Simulation summary

amorphous In-Zn-O with In:Zn = 1:3, In atom (bonded to 6 O at 2.10 to 2.36 Å), pristine structure from quench run 7
functional: HSE06 on r2SCAN geometries
remark: such values missed their lab check, which had only other elements; a learned potential made the glass
quadrupole coupling constant C_Q of ¹¹⁵In: -187 MHz

amorphous In-Ga-Zn oxide (In:Ga:Zn = 2:1:3), In atom (bonded to 6 O; 3.26 Å from the defect) at an O vacancy holding two H (charge 0; as two H on metals; the missing O was bonded to 4 In; nearest metals In at 2.2 Å, In at 2.3 Å, In at 2.4 Å, In at 2.8 Å and Zn at 3.0 Å)
functional: r2SCAN meta-GGA
remark: such values missed their lab check, which had only other elements; a learned potential made the glass
quadrupole coupling constant C_Q of ¹¹⁵In: 281 MHz
quadrupolar asymmetry parameter η_Q: 0.18

a-InGaZnO (In:Ga:Zn = 2:3:1), In atom (with a share of the trapped electrons; neighbours O at 2.14, 2.15, 2.18 and 2.19 Å; nearest metal Ga at 2.68 Å; 1.75 Å from the defect) at an O vacancy (charge 0; the missing O was bonded to 1 In and 2 Ga; nearest metals Ga at 1.6 Å, In at 1.7 Å, Ga at 2.2 Å, Zn at 2.9 Å and In at 3.1 Å)
functional: HSE06 on r2SCAN geometries
remark: such values missed their lab check, which had only other elements; a learned potential made the glass
quadrupole coupling constant C_Q of ¹¹⁵In: 227 MHz
quadrupolar asymmetry parameter η_Q: 0.78

amorphous In-Ga-Zn oxide (In:Ga:Zn = 10:1:1), In atom (bonded to 5 O; 2.61 Å from the defect) at interstitial H (charge -1; as a hydroxyl; nearest metals In at 2.6 Å, In at 2.6 Å, In at 2.7 Å, In at 2.8 Å and In at 3.1 Å)
functional: r2SCAN meta-GGA
remark: such values missed their lab check, which had only other elements; a learned potential made the glass; it may ionize in a larger cell; metals trap two of the electrons, and in HSE06 such forms are almost never as stable as charge +1
quadrupole coupling constant C_Q of ¹¹⁵In: -194 MHz
quadrupolar asymmetry parameter η_Q: 0.67

amorphous In2O3, In atom (bonded to 6 O at 2.06 to 2.28 Å), pristine structure from quench run 7
functional: r2SCAN meta-GGA
remark: such values missed their lab check, which had only other elements; a learned potential made the glass
quadrupole coupling constant C_Q of ¹¹⁵In: -173 MHz
quadrupolar asymmetry parameter η_Q: 0.53

a-InGaZnO (In:Ga:Zn = 4:1:1), In atom (bonded to 6 O at 2.10 to 2.20 Å), pristine structure from quench run 5
functional: HSE06 on r2SCAN geometries
remark: such values missed their lab check, which had only other elements; a learned potential made the glass
quadrupole coupling constant C_Q of ¹¹⁵In: 121 MHz

amorphous In-Ga-O with In:Ga = 1:2, In atom (bonded to 6 O at 2.07 to 2.35 Å), pristine structure from quench run 8
functional: HSE06 on r2SCAN geometries
remark: such values missed their lab check, which had only other elements; a learned potential made the glass; the sign means little, as η is near 1
quadrupole coupling constant C_Q of ¹¹⁵In: 249 MHz

a-InGaZnO (In:Ga:Zn = 3:2:1), In atom (bonded to 5 O; 3.55 Å from the defect) at an O vacancy (charge +2; the missing O was bonded to 1 In and 2 Ga; nearest metals Ga at 1.7 Å, In at 2.3 Å, Ga at 2.9 Å, Ga at 3.0 Å and In at 3.5 Å)
functional: r2SCAN meta-GGA
remark: such values missed their lab check, which had only other elements; a learned potential made the glass
quadrupole coupling constant C_Q of ¹¹⁵In: -299 MHz
quadrupolar asymmetry parameter η_Q: 0.18

amorphous In-Zn-O with In:Zn = 1:2, In atom (with a share of the trapped electrons; neighbours O at 2.07, 2.12, 2.21 and 2.25 Å; nearest metal Zn at 2.87 Å; 2.32 Å from the defect) at an O vacancy holding one H (charge -1; as H on metal; the missing O was bonded to 3 In and 1 Zn; nearest metals In at 2.2 Å, In at 2.2 Å, Zn at 2.3 Å, In at 2.3 Å and In at 3.1 Å)
functional: LAK on r2SCAN geometries
remark: such values missed their lab check, which had only other elements; a learned potential made the glass; it may ionize in a larger cell; metals trap two of the electrons, and in HSE06 such forms are almost never as stable as charge +1
quadrupole coupling constant C_Q of ¹¹⁵In: -198 MHz
quadrupolar asymmetry parameter η_Q: 0.67

amorphous In-Zn-O with In:Zn = 1:5, In atom (bonded to 6 O at 2.06 to 2.31 Å), pristine structure from quench run 3
functional: HSE06 on r2SCAN geometries
remark: such values missed their lab check, which had only other elements; a learned potential made the glass
quadrupole coupling constant C_Q of ¹¹⁵In: -272 MHz

a-InGaZnO (In:Ga:Zn = 5:1:6), In atom (bonded to 5 O; 3.73 Å from the defect) at an O vacancy holding one H (charge +1; as H on metal; the missing O was bonded to 2 In and 2 Zn; nearest metals Zn at 2.0 Å, In at 2.1 Å, In at 2.1 Å, Ga at 3.7 Å and Ga at 3.7 Å)
functional: HSE06 on r2SCAN geometries
remark: such values missed their lab check, which had only other elements; a learned potential made the glass; includes a lasting rearrangement of the glass
quadrupole coupling constant C_Q of ¹¹⁵In: -71 MHz

amorphous In-Ga-O with In:Ga = 1:1, In atom (bonded to 7 O; 2.66 Å from the defect) at interstitial H (charge +1; as a hydroxyl; nearest metals Ga at 2.4 Å, Ga at 2.5 Å, In at 2.6 Å, In at 2.6 Å and In at 2.7 Å)
functional: HSE06 on r2SCAN geometries
remark: such values missed their lab check, which had only other elements; a learned potential made the glass; the sign means little, as η is near 1
quadrupole coupling constant C_Q of ¹¹⁵In: -103 MHz

amorphous In-Ga-O with In:Ga = 2:1, In atom (bonded to 6 O at 2.06 to 2.30 Å) (the lower in coupling of 2 such), pristine structure from quench run 7
functional: r2SCAN meta-GGA
remark: such values missed their lab check, which had only other elements; a learned potential made the glass
quadrupole coupling constant C_Q of ¹¹⁵In: -233 MHz
quadrupolar asymmetry parameter η_Q: 0.58

amorphous In-Zn-O with In:Zn = 5:1, In atom (bonded to 6 O; 2.80 Å from the defect) at interstitial H (charge -1; as H on metal; nearest metals In at 1.8 Å, In at 2.1 Å, In at 2.8 Å, In at 3.1 Å and In at 3.2 Å)
functional: HSE06 on r2SCAN geometries
remark: such values missed their lab check, which had only other elements; a learned potential made the glass; usually not the lowest form at this charge
quadrupole coupling constant C_Q of ¹¹⁵In: 182 MHz

amorphous In-Ga-Zn oxide (In:Ga:Zn = 1:4:1), In atom (bonded to 4 O; 2.88 Å from the defect) at an O vacancy holding two H (charge +2; as one H on metal and a hydroxyl; the missing O was bonded to 3 Ga; nearest metals Ga at 1.5 Å, Zn at 2.9 Å, Ga at 3.0 Å, Ga at 3.0 Å and Ga at 3.0 Å)
functional: r2SCAN meta-GGA
remark: such values missed their lab check, which had only other elements; a learned potential made the glass; includes a lasting rearrangement of the glass
quadrupole coupling constant C_Q of ¹¹⁵In: 225 MHz
quadrupolar asymmetry parameter η_Q: 0.31

amorphous In-Zn-O with In:Zn = 2:1, In atom (bonded to 5 O; 2.48 Å from the defect) at an O vacancy holding one H (charge -1; as H on metal; the missing O was bonded to 2 In and 2 Zn; nearest metals Zn at 2.1 Å, Zn at 2.2 Å, In at 2.5 Å, In at 2.5 Å and In at 3.2 Å)
functional: LAK on r2SCAN geometries
remark: such values missed their lab check, which had only other elements; a learned potential made the glass; the structure isn't a minimum in HSE06; it may ionize in a larger cell; metals trap two of the electrons, and in HSE06 such forms are almost never as stable as charge +1; includes a lasting rearrangement of the glass
quadrupole coupling constant C_Q of ¹¹⁵In: 395 MHz

a-InGaZnO (In:Ga:Zn = 2:1:1), In atom (bonded to 4 O; to 5 O without the defect; 2.68 Å from the defect) at an O vacancy (charge +2; the missing O was bonded to 2 In, 1 Ga and 1 Zn; nearest metals In at 2.1 Å, Ga at 2.4 Å, In at 2.7 Å, Zn at 2.7 Å and In at 3.5 Å)
functional: r2SCAN meta-GGA
remark: such values missed their lab check, which had only other elements; a learned potential made the glass
quadrupole coupling constant C_Q of ¹¹⁵In: 285 MHz
quadrupolar asymmetry parameter η_Q: 0.48

a-InGaZnO (In:Ga:Zn = 1:2:1), In atom (bonded to 5 O; to 6 O without the defect; 2.41 Å from the defect) at an O vacancy (charge 0; the missing O was bonded to 2 In and 1 Ga; nearest metals Zn at 1.5 Å, Ga at 1.8 Å, In at 2.2 Å, In at 2.4 Å and In at 3.7 Å)
functional: r2SCAN meta-GGA
remark: such values missed their lab check, which had only other elements; a learned potential made the glass
quadrupole coupling constant C_Q of ¹¹⁵In: -55 MHz
quadrupolar asymmetry parameter η_Q: 0.84

amorphous In-Zn-O with In:Zn = 1:1, In atom (bonded to 6 O at 2.10 to 2.39 Å), pristine structure from quench run 6
functional: HSE06 on r2SCAN geometries
remark: such values missed their lab check, which had only other elements; a learned potential made the glass; the sign means little, as η is near 1
quadrupole coupling constant C_Q of ¹¹⁵In: 181 MHz

a-InGaZnO (In:Ga:Zn = 2:1:2), In atom (bonded to 5 O; 3.91 Å from the defect) at interstitial H (charge -1; as H on metal; nearest metals Zn at 1.7 Å, Zn at 1.7 Å, In at 3.2 Å, In at 3.2 Å and Zn at 3.5 Å)
functional: r2SCAN meta-GGA
remark: such values missed their lab check, which had only other elements; a learned potential made the glass; usually not the lowest form at this charge
quadrupole coupling constant C_Q of ¹¹⁵In: 108 MHz
quadrupolar asymmetry parameter η_Q: 0.56

a-InGaZnO (In:Ga:Zn = 3:1:1), In atom (with a share of the trapped electrons; neighbours O at 2.16, 2.17, 2.28 and 2.33 Å; nearest metal In at 2.86 Å; 1.6 Å from the defect) at an O vacancy with one H 2.8 Å away (charge -1; as H on metal; the missing O was bonded to 3 In; the metals nearest to the vacant site are In at 1.6 Å, In at 1.8 Å, In at 2.3 Å, In at 3.2 Å and Ga at 3.6 Å)
functional: LAK on r2SCAN geometries
remark: such values missed their lab check, which had only other elements; a learned potential made the glass; it may ionize in a larger cell; metals trap two of the electrons, and in HSE06 such forms are almost never as stable as charge +1; the sign means little, as η is near 1
quadrupole coupling constant C_Q of ¹¹⁵In: -164 MHz
quadrupolar asymmetry parameter η_Q: 0.98

amorphous InGaZnO4 of low density (4.75 g/cm³), In atom (bonded to 5 O; 3.36 Å from the defect) at an O vacancy (charge +2; the missing O was bonded to 2 Ga and 2 Zn; nearest metals Ga at 1.7 Å, Zn at 2.1 Å, Ga at 2.5 Å, Zn at 2.7 Å and Ga at 3.1 Å)
functional: r2SCAN meta-GGA
remark: such values missed their lab check, which had only other elements; a learned potential made the glass; includes a lasting rearrangement of the glass
quadrupole coupling constant C_Q of ¹¹⁵In: -416 MHz
quadrupolar asymmetry parameter η_Q: 0.68

amorphous In-Ga-O with In:Ga = 3:1, In atom (bonded to 6 O; 2.64 Å from the defect) at interstitial H (charge -1; as a hydroxyl; nearest metals Ga at 2.3 Å, In at 2.6 Å, In at 2.8 Å, Ga at 3.0 Å and In at 3.3 Å)
functional: HSE06 on r2SCAN geometries
remark: such values missed their lab check, which had only other elements; a learned potential made the glass; the structure isn't a minimum in HSE06; it may ionize in a larger cell; metals trap two of the electrons, and in HSE06 such forms are almost never as stable as charge +1; includes a lasting rearrangement of the glass
quadrupole coupling constant C_Q of ¹¹⁵In: -231 MHz

a-InGaZnO (In:Ga:Zn = 5:1:3), In atom (with a share of the trapped electrons; neighbours O at 2.12, 2.14 and 2.16 Å; nearest metal Zn at 2.54 Å; 2.86 Å from the defect) at interstitial H (charge -1; as a hydroxyl; nearest metals Zn at 2.3 Å, In at 2.6 Å, Ga at 2.8 Å, In at 2.9 Å and Zn at 3.0 Å)
functional: HSE06 on r2SCAN geometries
remark: such values missed their lab check, which had only other elements; a learned potential made the glass; it may ionize in a larger cell; metals trap two of the electrons, and in HSE06 such forms are almost never as stable as charge +1
quadrupole coupling constant C_Q of ¹¹⁵In: 332 MHz
quadrupolar asymmetry parameter η_Q: 0.73

a-InGaZnO (In:Ga:Zn = 1:1:2), In atom (with a share of the trapped electrons; neighbours O at 2.07, 2.20, 2.23, 2.35 and 2.40 Å; nearest metal Zn at 3.02 Å; 1.93 Å from the defect) at an O vacancy (charge 0; the missing O was bonded to 2 In, 1 Ga and 1 Zn; nearest metals Ga at 1.6 Å, In at 1.9 Å, Zn at 2.3 Å, In at 2.7 Å and Ga at 3.0 Å)
functional: LAK on r2SCAN geometries
remark: such values missed their lab check, which had only other elements; a learned potential made the glass; includes a lasting rearrangement of the glass
quadrupole coupling constant C_Q of ¹¹⁵In: 97 MHz
quadrupolar asymmetry parameter η_Q: 0.48

amorphous In-Ga-O with In:Ga = 1:5, In atom (bonded to 6 O; to 5 O without the defect; 3.22 Å from the defect) at interstitial H (charge -1; as H on metal; nearest metals Ga at 1.5 Å, Ga at 2.7 Å, Ga at 2.9 Å, In at 3.2 Å and Ga at 3.3 Å)
functional: HSE06 on r2SCAN geometries
remark: such values missed their lab check, which had only other elements; a learned potential made the glass; usually not the lowest form at this charge; includes a lasting rearrangement of the glass
quadrupole coupling constant C_Q of ¹¹⁵In: -314 MHz